Task: estimate the harmonic transition-state theory on r2SCAN+rVV10//rev-vdW-DF2 result for the reaction SiCl4* → SiCl3* + Cl* on Si-terminated CoSi2(111) precovered with 3.4 (Cp) per nm² (1.49 nm² cell) (remark: the same calculation in rev-vdW-DF2 missed its lab check on clean surfaces' barriers; the barrier may be too high, as the path starts above the reactants' lowest state; the surface itself rearranges; the layer rearranges into a higher form than its reference, and a lower one may exist; the search may have missed a lower arrangement of the layer; the barrier may be too low, as DFT didn't follow the whole path; may be too fast, as any rise to the separated fragments isn't counted).
Answer: log₁₀ of the forward rate constant k$_f$ (s⁻¹) at 200 °C -6.7, log₁₀ of the forward rate constant k$_f$ (s⁻¹) at 300 °C -3.2, log₁₀ of the forward rate constant k$_f$ (s⁻¹) at 400 °C -0.7 and log10 γ (reaction probability per gas-phase collision with the surface, no blocking by the layer, 300 °C) -15.2

Task: estimate the harmonic transition-state theory on rev-vdW-DF2 result for the reaction TiCl* → Ti* + Cl* on Al-terminated Al$_3$Ti(110) precovered with 5.7 Al(CH$_3$) per nm² (1.4 nm² cell) (remark: this method missed its lab check on clean surfaces' barriers; the layer has a lower arrangement that the search missed; the search may have missed a lower arrangement of the layer; no saddle, and the path may rise further).
Answer: log₁₀ of the forward rate constant k$_f$ (s⁻¹) at 200 °C 2.0, log₁₀ of the forward rate constant k$_f$ (s⁻¹) at 300 °C 3.8 and log₁₀ of the forward rate constant k$_f$ (s⁻¹) at 400 °C 5.1

Q: What does harmonic transition-state theory on optB88-vdW//rev-vdW-DF2 give for MoOBr$_3$* → MoBr$_3$* + O* on the Si-terminated Mo$_5$Si$_3$(110) surface (remark: the same calculation in rev-vdW-DF2 missed its lab check on barriers)?
A: The log₁₀ of the forward rate constant k$_f$ (s⁻¹) at 200 °C is 10.3, the log₁₀ of the forward rate constant k$_f$ (s⁻¹) at 300 °C is 10.7, the log₁₀ of the forward rate constant k$_f$ (s⁻¹) at 400 °C is 11.1 and the log10 of the backward rate constant in site⁻¹ s⁻¹ at 300 °C and unit coverages is -0.4.

Task: estimate the harmonic transition-state theory on optB88-vdW//rev-vdW-DF2 result for the reaction CH3C(CH2)N* → CH2C(CH2)N* + H* on Al/Cu-terminated η2-CuAl(001) (axes b < c < a) (remark: the same calculation in rev-vdW-DF2 missed its lab check on barriers; the barrier may be too low, as DFT didn't follow the whole path).
Answer: log₁₀ of the forward rate constant k$_f$ (s⁻¹) at 200 °C 2.1, log₁₀ of the forward rate constant k$_f$ (s⁻¹) at 300 °C 3.9, log₁₀ of the forward rate constant k$_f$ (s⁻¹) at 400 °C 5.2 and log10 of the backward rate constant in site⁻¹ s⁻¹ at 300 °C and unit coverages 4.9

Q: What does harmonic transition-state theory on r2SCAN+rVV10//rev-vdW-DF2 give for the reaction Rh(EtCp)(cod)* → Rh(cod)* + (EtCp)* on Rh(111) precovered with 1.3 (EtCp) per nm² (1.57 nm² cell, cod: 1,5-cyclooctadiene) (remark: the same calculation in rev-vdW-DF2 missed its lab check on clean surfaces' barriers; the energy of spin polarization is rev-vdW-DF2's; the path may rise further; only an estimate, as no saddle converged; the slab's lower magnetic state isn't used; may be too fast, as any rise to the separated fragments isn't counted)?
A: The log₁₀ of the forward rate constant k$_f$ (s⁻¹) at 200 °C is 3.6, the log₁₀ of the forward rate constant k$_f$ (s⁻¹) at 300 °C is 5.1 and the log₁₀ of the forward rate constant k$_f$ (s⁻¹) at 400 °C is 6.2.

Task: estimate the harmonic transition-state theory on RPBE//rev-vdW-DF2 result for the reaction acac* + N2H4* → Hacac* + NH2NH* on Pt(111) (Hacac: acetylacetone (enol), acac: acetylacetonate) (remark: a lower minimum lies just before the saddle).
Answer: log10 k$_{fwd}$ (s⁻¹ per site, unit coverages) at 200 °C 8.2, log10 k$_{fwd}$ (s⁻¹ per site, unit coverages) at 300 °C 8.7 and log10 k$_{fwd}$ (s⁻¹ per site, unit coverages) at 400 °C 9.2

Q: What does harmonic transition-state theory on optB88-vdW//rev-vdW-DF2 give for dissociation of adsorbed CHOH into adsorbed CH and OH on the (110) surface of tetragonal MoSi$_2$, Mo/Si-terminated (remark: the same calculation in rev-vdW-DF2 missed its lab check on barriers)?
A: The log₁₀ of the forward rate constant k$_f$ (s⁻¹) at 200 °C is 12.5, the log₁₀ of the forward rate constant k$_f$ (s⁻¹) at 300 °C is 12.7, the log₁₀ of the forward rate constant k$_f$ (s⁻¹) at 400 °C is 12.7 and the log10 of the backward rate constant in site⁻¹ s⁻¹ at 300 °C and unit coverages is -5.3.

Q: What does harmonic transition-state theory on rev-vdW-DF2 give for SiICH$_3$* → CH$_3$* + SiI* on the Si-terminated HfSi(210) surface (b < c < a) (remark: this method missed its lab check on barriers)?
A: The log₁₀ of the forward rate constant k$_f$ (s⁻¹) at 200 °C is -0.7, the log₁₀ of the forward rate constant k$_f$ (s⁻¹) at 300 °C is 1.7, the log₁₀ of the forward rate constant k$_f$ (s⁻¹) at 400 °C is 3.4 and the log10 of the backward rate constant in site⁻¹ s⁻¹ at 300 °C and unit coverages is 8.1.

Q: What does harmonic transition-state theory on optB88-vdW//rev-vdW-DF2 give for the dissociation of adsorbed Ru(CH$_2$CHCHCH$_2$)(CO)$_3$ into adsorbed Ru(CH$_2$CHCHCH)(CO)$_3$ and H on CH$_2$CHCHCH$_2$-precovered Ru(0001) (1.9 CH$_2$CHCHCH$_2$ per nm²) (1.59 nm² cell) (remark: the same calculation in rev-vdW-DF2 missed its lab check on clean surfaces' barriers; a ligand is bound by another atom than usual; may be too fast, as any rise to the separated fragments isn't counted)?
A: The log₁₀ of the forward rate constant k$_f$ (s⁻¹) at 200 °C is 10.5, the log₁₀ of the forward rate constant k$_f$ (s⁻¹) at 300 °C is 11.0 and the log₁₀ of the forward rate constant k$_f$ (s⁻¹) at 400 °C is 11.3.

Task: estimate the harmonic transition-state theory on optB88-vdW//rev-vdW-DF2 result for the dissociation of adsorbed HCOOH into adsorbed COOH and H on CH$_2$CHCH$_2$-precovered Ir(211) (1.8 CH$_2$CHCH$_2$ per nm²) (1.09 nm² cell) (remark: the same calculation in rev-vdW-DF2 missed its lab check on clean surfaces' barriers).
Answer: log₁₀ of the forward rate constant k$_f$ (s⁻¹) at 200 °C 11.2, log₁₀ of the forward rate constant k$_f$ (s⁻¹) at 300 °C 11.5, log₁₀ of the forward rate constant k$_f$ (s⁻¹) at 400 °C 11.7 and log10 of the backward rate constant in site⁻¹ s⁻¹ at 300 °C and unit coverages 2.7

Task: estimate the harmonic transition-state theory on optB88-vdW//rev-vdW-DF2 result for the reaction MoHCp(CO)3* → MoH(cyclo[CCHCHCHCH])(CO)3* + H* on Mo(110) precovered with 9.1 CO per nm² (1.75 nm² cell) (remark: the same calculation in rev-vdW-DF2 missed its lab check on clean surfaces' barriers; the barrier may be too high, as the path starts above the reactants' lowest state; a lower path, on which other bonds change too, may exist; may be too fast, as any rise to the separated fragments isn't counted).
Answer: log₁₀ of the forward rate constant k$_f$ (s⁻¹) at 200 °C -16.9, log₁₀ of the forward rate constant k$_f$ (s⁻¹) at 300 °C -11.6 and log₁₀ of the forward rate constant k$_f$ (s⁻¹) at 400 °C -7.8

Q: What does harmonic transition-state theory on RPBE//rev-vdW-DF2 give for the reaction Sc(acac)3* → Sc(acac)2* + acac* on Al/Sc-terminated Al3Sc(111) precovered with 2.5 CH3CH(CH2)CH3 per nm² (2.03 nm² cell, acac: acetylacetonate) (remark: the layer rearranges into a higher form than its reference, and a lower one may exist; no saddle, and the path may rise further; may be too fast, as any rise to the separated fragments isn't counted; the reactant is unbound in this method, so this means little)?
A: The log₁₀ of the forward rate constant k$_f$ (s⁻¹) at 200 °C is -5.2, the log₁₀ of the forward rate constant k$_f$ (s⁻¹) at 300 °C is -1.9 and the log₁₀ of the forward rate constant k$_f$ (s⁻¹) at 400 °C is 0.4.

Task: estimate the harmonic transition-state theory on optB88-vdW//rev-vdW-DF2 result for the elementary step SiCl$_4$(ads) → SiCl$_3$(ads) + Cl(ads) on CsCl-structured RuSi(110) terminated by both Ru and Si, at Ru precoverage of 16.5 nm⁻² (0.97 nm² cell) (remark: the same calculation in rev-vdW-DF2 missed its lab check on clean surfaces' barriers; the program warned about an electronic state; the saddle is mainly another motion than the bond's breaking; may be too fast, as any rise to the separated fragments isn't counted; DFT didn't follow the whole path; further bonds break past the saddle).
Answer: log₁₀ of the forward rate constant k$_f$ (s⁻¹) at 200 °C 11.4, log₁₀ of the forward rate constant k$_f$ (s⁻¹) at 300 °C 11.6, log₁₀ of the forward rate constant k$_f$ (s⁻¹) at 400 °C 11.7 and log10 of the reaction probability per gas-surface collision at 300 °C 0.0

Task: estimate the harmonic transition-state theory on rev-vdW-DF2 result for the reaction Ta(NH2)Cp(CO)3* → Ta(NH2)Cp(CO)2* + CO* on N-terminated ε-TaN(10-11) (remark: this method missed its lab check on barriers; no saddle was found on the path).
Answer: log₁₀ of the forward rate constant k$_f$ (s⁻¹) at 200 °C 12.2, log₁₀ of the forward rate constant k$_f$ (s⁻¹) at 300 °C 12.6, log₁₀ of the forward rate constant k$_f$ (s⁻¹) at 400 °C 12.9 and log10 of the backward rate constant in site⁻¹ s⁻¹ at 300 °C and unit coverages 0.0

Task: estimate the harmonic transition-state theory on optB88-vdW//rev-vdW-DF2 result for the reaction SiH2SiH2* → 2 SiH2* on Ni-terminated δ-Ni2Si(100) (axes b < a < c) precovered with 2.9 PF3 per nm² (1.05 nm² cell) (remark: the same calculation in rev-vdW-DF2 missed its lab check on clean surfaces' barriers; the layer rearranges into a higher form than its reference, and a lower one may exist; an earlier saddle may be higher).
Answer: log₁₀ of the forward rate constant k$_f$ (s⁻¹) at 200 °C 2.9, log₁₀ of the forward rate constant k$_f$ (s⁻¹) at 300 °C 4.7, log₁₀ of the forward rate constant k$_f$ (s⁻¹) at 400 °C 6.0 and log10 of the backward rate constant in site⁻¹ s⁻¹ at 300 °C and unit coverages 7.0

Q: What does harmonic transition-state theory on r2SCAN+rVV10//rev-vdW-DF2 give for the reaction Si3H8* → SiH3SiH2SiH2* + H* on Ni/Si-terminated NiSi(111) precovered with 0.6 iPr-dad per nm² (1.54 nm² cell, iPr-dad: 1,4-diisopropyl-1,4-diazabutadiene) (remark: the same calculation in rev-vdW-DF2 missed its lab check on clean surfaces' barriers; an adsorbed state may be short-lived; getting through the layer probably has a higher barrier; no saddle, as the path falls straight to the products)?
A: The log₁₀ of the forward rate constant k$_f$ (s⁻¹) at 200 °C is 13.0, the log₁₀ of the forward rate constant k$_f$ (s⁻¹) at 300 °C is 13.1 and the log₁₀ of the forward rate constant k$_f$ (s⁻¹) at 400 °C is 13.1.

Q: What does harmonic transition-state theory on r2SCAN+rVV10//rev-vdW-DF2 give for decomposition of SiH$_3$Cl* to SiH$_2$Cl* + H* on Co/Si-terminated CoSi(100) preloaded with 1.9 (EtCp)/nm² (1.56 nm² cell) (remark: the same calculation in rev-vdW-DF2 missed its lab check on clean surfaces' barriers; it may split as it lands; the slab's lower magnetic state isn't used)?
A: The log₁₀ of the forward rate constant k$_f$ (s⁻¹) at 200 °C is 8.5, the log₁₀ of the forward rate constant k$_f$ (s⁻¹) at 300 °C is 9.4 and the log₁₀ of the forward rate constant k$_f$ (s⁻¹) at 400 °C is 10.1.

Task: estimate the harmonic transition-state theory on RPBE//rev-vdW-DF2 result for the reaction Hf(CH3O)(MeCp)2(NH3)* → Hf(CH3O)(MeCp)2(NH2)* + H* on Hf/N-terminated HfN(100).
Answer: log₁₀ of the forward rate constant k$_f$ (s⁻¹) at 200 °C 8.3, log₁₀ of the forward rate constant k$_f$ (s⁻¹) at 300 °C 9.0, log₁₀ of the forward rate constant k$_f$ (s⁻¹) at 400 °C 9.5 and log10 of the backward rate constant in site⁻¹ s⁻¹ at 300 °C and unit coverages -7.5

Task: estimate the harmonic transition-state theory on rev-vdW-DF2 result for the surface reaction SiH$_3$Cl(a) → SiH$_2$Cl(a) + H(a) on the Si termination of Mo$_3$Si(110) in the presence of 8.9 preadsorbed Si atoms per nm² (1.35 nm² cell) (remark: this method missed its lab check on clean surfaces' barriers).
Answer: log₁₀ of the forward rate constant k$_f$ (s⁻¹) at 200 °C 7.2, log₁₀ of the forward rate constant k$_f$ (s⁻¹) at 300 °C 7.9, log₁₀ of the forward rate constant k$_f$ (s⁻¹) at 400 °C 8.4, log10 of the backward rate constant in site⁻¹ s⁻¹ at 300 °C and unit coverages 1.6 and log10 of the reaction probability per gas-surface collision at 300 °C -3.7

Task: estimate the harmonic transition-state theory on rev-vdW-DF2 result for the reaction ZrCp2Cl2* + H* → ZrCp2Cl* + HCl* on Si-terminated ZrSi2(021) (axes c < a < b) (remark: this method missed its lab check on barriers; a lower path, on which other bonds change too, may exist; the barrier may be far too high, as the path may not begin at the reactant's lowest pose).
Answer: log10 k$_{fwd}$ (s⁻¹ per site, unit coverages) at 200 °C -6.7, log10 k$_{fwd}$ (s⁻¹ per site, unit coverages) at 300 °C -3.2, log10 k$_{fwd}$ (s⁻¹ per site, unit coverages) at 400 °C -0.8 and log10 of the backward rate constant in site⁻¹ s⁻¹ at 300 °C and unit coverages 10.1

Task: estimate the harmonic transition-state theory on r2SCAN+rVV10//rev-vdW-DF2 result for the reaction AlI4* → AlI3* + I* on Al/Cu-terminated θ-CuAl2(101) (remark: the same calculation in rev-vdW-DF2 missed its lab check on barriers).
Answer: log₁₀ of the forward rate constant k$_f$ (s⁻¹) at 200 °C 11.0, log₁₀ of the forward rate constant k$_f$ (s⁻¹) at 300 °C 11.3, log₁₀ of the forward rate constant k$_f$ (s⁻¹) at 400 °C 11.5 and log10 of the backward rate constant in site⁻¹ s⁻¹ at 300 °C and unit coverages 0.3

Q: What does harmonic transition-state theory on optB88-vdW//rev-vdW-DF2 give for the reaction Ti(CH3CH(CH3)OH)(NH2)* → Ti(NH2)* + CH3CH(CH3)OH* on N/Ti-terminated TiN(100) (remark: the same calculation in rev-vdW-DF2 missed its lab check on barriers; only an estimate, as no saddle converged)?
A: The log₁₀ of the forward rate constant k$_f$ (s⁻¹) at 200 °C is 7.5, the log₁₀ of the forward rate constant k$_f$ (s⁻¹) at 300 °C is 8.4 and the log₁₀ of the forward rate constant k$_f$ (s⁻¹) at 400 °C is 9.0.

Task: estimate the harmonic transition-state theory on RPBE//rev-vdW-DF2 result for the reaction Al(N(CH3)2)2(iPr-amd)* → Al(N(CH3)2)(iPr-amd)* + N(CH3)2* on Al-terminated Ni2Al3(10-11) (iPr-amd: N,N'-diisopropylacetamidinate).
Answer: log₁₀ of the forward rate constant k$_f$ (s⁻¹) at 200 °C 9.7, log₁₀ of the forward rate constant k$_f$ (s⁻¹) at 300 °C 10.3, log₁₀ of the forward rate constant k$_f$ (s⁻¹) at 400 °C 10.7, log10 of the backward rate constant in site⁻¹ s⁻¹ at 300 °C and unit coverages 4.8 and log10 of the reaction probability per gas-surface collision at 300 °C -11.2

Task: estimate the harmonic transition-state theory on rev-vdW-DF2 result for the reaction Al(N(CH3)2)3* → Al(N(CH3)2)2* + N(CH3)2* on Al/Ni-terminated NiAl(110) precovered with 6.1 Cl per nm² (1.64 nm² cell) (remark: this method missed its lab check on clean surfaces' barriers; the layer rearranges into a higher form than its reference, and a lower one may exist; the search may have missed a lower arrangement of the layer; may be too fast, as any rise to the separated fragments isn't counted).
Answer: log₁₀ of the forward rate constant k$_f$ (s⁻¹) at 200 °C 4.8, log₁₀ of the forward rate constant k$_f$ (s⁻¹) at 300 °C 6.4, log₁₀ of the forward rate constant k$_f$ (s⁻¹) at 400 °C 7.6 and log10 γ (reaction probability per gas-phase collision with the surface, no blocking by the layer, 300 °C) 0.0